DFT results

At the EAM (force field) level, Fe4Pd4Ni [I4/mmm] shows a mean atomic volume of 13.1 A^3/atom.